We ran HSE06 on interstitial Cl near the interface of amorphous Al2O3 on amorphous InGa3Zn2O8 (1.3 Å into the amorphous InGa3Zn2O8 from interface 2, bonded to 1 Ga + 1 In + 1 Zn at charge +1, bonded to 1 Ga + 1 Zn at charge -1) (remark: one site in one model; shallow levels aren't counted; includes a wider rearrangement of the stack; the defect moves or rebonds away from this site) and found that its stable charge with the Fermi level at the VBM of amorphous InGa3Zn2O8 is 1 e and its stable charge with the Fermi level at the CBM of amorphous InGa3Zn2O8 is -1 e.